crystal, system, method, remark, electron affinity [eV]
Ti2N2ClBr, "neutral antisite Br on the Cl sublattice (Br_Cl) in a sheet, calculated in a cell of 24 atoms", HSE06, doubtful, 5.3